Calculated properties

When a Si atom (in F3Si; bonded to 3 F, and to Ta of the surface) of reacted SiF4 (split into F3Si (on Ta) and F (on Ta)) on bare Ta(110) (coverage 0.81 per nm²) is calculated with PBEsol ΔSCF on r2SCAN+rVV10 geometries (remark: not checked against measurements; other products may be lower), the Si 2p3/2 BE shift from Si with 4 bonded F neighbors in SiF4 vapor (WF of the adsorbate-free surface added) is -5.02 eV. When a Si atom (bonded to H and 3 N) of intact adsorbed SiH(NMe2)3 on (-111)-oriented monoclinic ZrO2 after surface hydroxylation (4.5 × 10¹⁴ OH/cm² in bridging sites) (coverage 0.75 per nm²) is calculated with HSE06 ΔSCF on r2SCAN+rVV10 geometries (remark: not checked against measurements; a bond of the surface opens), the Si 2p3/2 binding energy shift referenced to Si bonded to H and 3 N in gaseous SiH(NMe2)3 is 0.31 eV. When a Si atom (bonded to 3 H and Si; 2.7 Å above the adsorbate-free surface's top heavy atom) of intact adsorbed Si2H6 on surface-fluorinated monoclinic HfO2(001) bearing 7.6 bridging fluorine atoms per square nanometer (coverage 0.95 per nm²) is calculated with PBEsol ΔSCF on r2SCAN+rVV10 geometries (remark: not checked against measurements; one of several forms of this termination; the surface is metastable, as it has a lower form), the Si 2p3/2 XPS chemical shift referenced to the Si atom bonded to Si and 3 H in the free Si2H6 molecule is -0.61 eV. When a Si atom (in Cl2Si; bonded to 2 Cl, and to 3 O of the surface) of the adsorbed product of the step SiCl3* → SiCl2* + Cl* (earlier: Si2Cl6 dissociates at its bond to SiCl3; SiCl3 = trichlorosilyl) on clean α-Al2O3(0001) surface (coverage 0.73 per nm²) is calculated with PBEsol ΔSCF on r2SCAN+rVV10 geometries (remark: not checked against measurements; the product may have lower forms; less sure, as electrons probably drifted into a level that the hole pulls down), the Si 2p3/2 XPS chemical shift referenced to the Si atom bonded to Si and 3 Cl in the free Si2Cl6 molecule is -0.44 eV. When a Si atom (in H7NSi3; bonded to 3 H and N) of reacted trisilylamine (split into H7NSi3 (on N) and 2 × H (on Ga)) on bare GaN(10-10) (coverage 1.01 per nm²) is calculated with PBEsol ΔSCF on r2SCAN+rVV10 geometries (remark: not checked against measurements; other products may be lower), the Si 2p3/2 binding energy shift relative to Si bonded to 3 H and N in gas-phase SiH3(NSi2H6) is -0.58 eV. When a Si atom (in Cl3Si; bonded to 3 Cl, and to Ti of the surface) of the adsorbed product of the step Si2Cl6 → SiCl3* + SiCl3* (SiCl3 = trichlorosilyl) on TiO2(110) (rutile, clean surface) (coverage 0.87 per nm²) is calculated with r2SCAN ΔSCF on r2SCAN+rVV10 geometries (remark: not checked against measurements; the product may have lower forms), the Si 2p3/2 XPS chemical shift referenced to the Si atom bonded to Si and 3 Cl in the free Si2Cl6 molecule is -2.19 eV, the initial-state contribution to the Si 2p3/2 core-level shift relative to Si bonded to 3 Cl and Si in gas-phase Si2Cl6 is -0.70 eV and the final-state contribution to the Si 2p3/2 core-level shift relative to Si bonded to 3 Cl and Si in gas-phase Si2Cl6 is -1.49 eV. We ran RPBE ΔSCF on r2SCAN+rVV10 geometries on a Si atom (in C4H13N2Si; bonded to H and 2 N, and to N of the surface) of the adsorbed product of the step N-H* + SiH(NMe2)3 → N-SiH(NMe2)2* + HNMe2 on fully NH-covered TiN(111), with NH on the N sites that continue the bulk lattice (coverage 1.08 per nm²) (remark: not checked against measurements; an idealized termination; the product may have lower forms; the hole is probably overscreened in this small cell) and found that its core-level Si 2p3/2 binding-energy shift (relative to Si bonded to H and 3 N in gaseous SiH(NMe2)3, after adding the adsorbate-free surface's work function) is -2.25 eV. When a Si atom (in SiH2; bonded to 2 H, and to 2 Pt of the surface) of the adsorbed product of the step SiH2Cl* → SiH2* + Cl* (earlier: SiH2Cl2 dissociates at its bond to Cl) on clean Pt(111) (coverage 0.94 per nm²) is calculated with r2SCAN ΔSCF on r2SCAN+rVV10 geometries (remark: not checked against measurements; the program warned about the relaxation's electronic state; the product may have lower forms), the Si 2p3/2 CLS (reference: Si bonded to 2 H and 2 Cl in SiH2Cl2 gas, adsorbate-free surface WF added) is -3.75 eV, the Si 2p3/2 core-level shift excluding final-state screening (vs. Si coordinated to 2 H and 2 Cl in SiH2Cl2 gas, adsorbate-free substrate work function added) is -0.43 eV and the final-state (screening) part of the Si 2p3/2 shift (relative to Si bonded to 2 H and 2 Cl in gaseous SiH2Cl2, after adding the adsorbate-free surface's work function) is -3.32 eV. When a Si atom (in ClH2Si; bonded to 2 H and Cl, and to Au of the surface) of the adsorbed product of the step SiH2Cl2 → SiH2Cl* + Cl* on clean Au(111) (coverage 0.86 per nm²) is calculated with r2SCAN ΔSCF on r2SCAN+rVV10 geometries (remark: not checked against measurements; the real surface's full reconstruction is left out; the product may have lower forms), the Si 2p3/2 CLS (reference: Si bonded to 2 H and 2 Cl in SiH2Cl2 gas, adsorbate-free surface WF added) is -3.60 eV, the Si 2p3/2 core-level shift excluding final-state screening (vs. Si coordinated to 2 H and 2 Cl in SiH2Cl2 gas, adsorbate-free substrate work function added) is -0.54 eV and the final-state (screening) part of the Si 2p3/2 shift (relative to Si bonded to 2 H and 2 Cl in gaseous SiH2Cl2, after adding the adsorbate-free surface's work function) is -3.06 eV. We ran HSE06 ΔSCF on r2SCAN+rVV10 geometries on a Si atom (in SiH3; bonded to 3 H, and to Si of the surface) of reacted SiH2 (turned into SiH3 (with H from the slab, on Si)) on H-capped Si(111) with H bonded 1:1 to the top-layer Si atoms (coverage 0.87 per nm²) (remark: not checked against measurements; other products may be lower) and found that its Si 2p3/2 BE shift from Si with 2 bonded H neighbors in SiH2 vapor is -3.47 eV. We ran all-electron r2SCAN ΔSCF on r2SCAN+rVV10 geometries on a Si atom (bonded to F and 3 C) of gaseous fluorotrimethylsilane (SiMe3F) (isolated molecule) and found that its Si 2p3/2 BE shift from Si with 4 bonded H neighbors in SiH4 vapor is -0.19 eV.